[r2SCAN+D4] Sr2Si5N8 (space group Pmn21, No. 31): calculated band gap Eg = 3.75 eV; vs experiment: optical gap = 4.4 eV (approximate, reflection spectrum)
[PBE] Bi2ZnB2O7 (space group Pba2, No. 32): calculated band gap Eg = 2.56 eV; vs experiment: Bi2ZnB2O7 (phase not stated): band gap = 3.03 eV
[HSE06] NaCl-type CaSe, geometry from r2SCAN plus rVV10 nonlocal correlation: calculated band gap Eg = 2.98 eV; vs experiment: band gap = 3.85 eV (NaCl type, single crystal, 2 K, indirect, X conduction band to Γ valence band)
[MS2] half-Heusler MnPtSn: net spin moment = 1.32 μB/atom; vs experiment: saturation moment per atom = 1.17 μB (ground state)